DFT results

Calculations on Cl9Cs3In2 in R-3c, #167 with DD-RSH-CAM with spin-orbit coupling yield a computed band gap of 7.31 eV.

With r2SCAN, we obtain for the (110) surface of Cu7Ag in Pmmm a surface energy of 1.40 J/m².

Calculations on NRhZr3 in Cmcm, #63 with r2SCAN yield a net magnetic moment of 0.00 μB per atom.

Calculations on CuCd2InS4 in I-4 with r2SCAN yield a density of 4.75 g/cm³, an energy above competing phases of 6 meV/atom and a cohesive energy of 3.25 eV/atom.

With r2SCAN, we obtain for a V_Ga^× center in GaLaTe2 in R-3m, #166 (under gallium-rich conditions) a formation energy of -0.04 eV.

Calculations on K4O10Ta3 in I4/mmm, #139 with r2SCAN yield a shear modulus of 67 GPa and a Young's modulus of 169 GPa.

Calculations on the (211) surface of Ba2Lu2O5 in Ima2 with r2SCAN yield a surface energy of 0.98 J/m².

Calculations on Li on Be's site in Be2Ge2As3P in C2 with the study of a defect (r2SCAN, against HSE06's band edges) yield a defect's formation energy in mid-gap, under the growth that favours it of 0.79 eV.

With r2SCAN, we obtain for the (111) face of TlY3 in Pm-3m, #221 (remark: on (111), with the saddle 0.31 eV below the gas) a barrier to splitting gaseous NH3 in r2SCAN of 0.00 eV.

With the study of doping limits (r2SCAN, against HSE06's band edges), we obtain for HgZnSi2As4 in I-4 a n-type doping limit below the conduction-band bottom of 0.30 eV, a p-type doping limit above the valence-band top of 0.07 eV and a lower doping limit of 0.07 eV.

Calculations on Mn16O31Se in Fmm2, #42 with r2SCAN+U yield a formation energy of -1.72 eV per atom.

Calculations on Al2CoMn in I4/mmm, #139 with r2SCAN yield a formation energy of -0.35 eV per atom.

With RPA on RPBE's orbitals, for r2SCAN's lowest face, we obtain for Be4Mo in I4/mmm, #139 a surface energy by the RPA of 2.27 J/m².

Calculations on Ca2Ge in Pnma with G0W0 with spin-orbit coupling yield a computed band gap of 0.92 eV.

Calculations on Zr3Al2 in P42/mnm with r2SCAN yield a density of 5.31 g/cm³, an energy above competing phases of 37 meV/atom, a cohesive energy of 5.29 eV/atom and a states at Fermi level of 0.96 per eV per atom. When it is measured, the density is 5.34 g/cm³ (X-ray density).

With r2SCAN+U, we obtain for ordered Ba0.25Ca0.75TiO3 in P4/mmm, #123 (element: O) an energy of a vacancy of O in a face of 4.90 eV.